First-principles data

Task: estimate the DFT-r2SCAN result for monoclinic Pd8PtAs2 (space group #12).
Answer: permittivity at 633 nm (ε1) -7.7 and permittivity at 633 nm (ε2) 20

Task: estimate the r²SCAN+rVV10 result for monoclinic Na4PbSi2Te6 (space group #5).
Answer: hole mass (at 17° from [101]) 0.64 m_e, hole mass (along b) 1.2 m_e and hole mass (at 11° from [10−1]) 2.5 m_e

Q: What does DFT-r2SCAN give for Na3In(PO4)2 (space group P21/c)?
A: The hole mass (at 3° from c) is 3.0 m_e and the hole mass (at 3° from the normal to the bc plane) is 7.4 m_e.

Task: estimate the DFT-r2SCAN result for orthorhombic Ca8Rh3Au2 (space group #65).
Answer: absorption of a small sphere in water (400 to 700 nm) 33 μm²/μm³ and absorption of a small sphere in water (700 to 1350 nm) 5.3 μm²/μm³

Q: What does DFT-r2SCAN give for rhombohedral Ba2RuCuGa6 (space group #166)?
A: The unscreened plasma energy of free electrons is 2.68 eV, the least unscreened plasma energy over polarisations is 2.44 eV, the lowest plasmon is 12.00 eV, the sunlight absorbed by an opaque piece is 42 %, the daylight through a 10 nm film is 23 % and the width of hyperbolic range is 0.00 eV.

Q: What does r²SCAN+rVV10 give for monoclinic C8H8Cd2N16 (space group #14)?
A: The hole mass (along b) is 9.3 m_e and the hole mass (at 9° from the normal to the bc plane) is 19 m_e.

Q: What does r²SCAN shifted to the HSE06 gap give for rhombohedral Cs4EuMg3F12 (space group #166)?
A: The refractive index at long wavelengths is 1.48, the electronic permittivity is 2.20, the refractive index at 589 nm is 1.49, the birefringence at long wavelengths is 0.001, the birefringence at 589 nm is 0.000 and the Abbe number is 60.

Q: What does DFT-r2SCAN give for tetragonal RuRhPd (space group #129)?
A: The plasma frequency is 6.65 eV, the rms Fermi velocity is 4.53 ×10⁵ m/s, the resistivity times mean free path is 5.48 ×10⁻¹⁶ Ω m², the lowest plasma frequency is 4.58 eV, the highest plasma frequency is 7.48 eV and the resistivity times mean free path along best axis is 4.37 ×10⁻¹⁶ Ω m².